* KCoO2 in P1: r2SCAN bulk modulus 33 GPa
* SrMgAsF in P4/nmm: r²SCAN+rVV10 bulk modulus 55 GPa